AlH(CH3) adsorbed on Al/Co-terminated CoAl(110) precovered with 3.3 CH2CHCH2 per nm², 0.91 nm² cell
functional: rev-vdW-DF2
nearest-neighbour Al_ads–Co_surf distance: 2.29 Å
minimum Al-Al bond length between adsorbate and surface: 2.80 Å
nearest-neighbour H_ads–Co_surf distance: 1.54 Å
d_Al–C of the adsorbed species: 1.97 Å
d_C–H of the adsorbed species: 1.10 Å
d_Al–H of the adsorbed species: 1.87 Å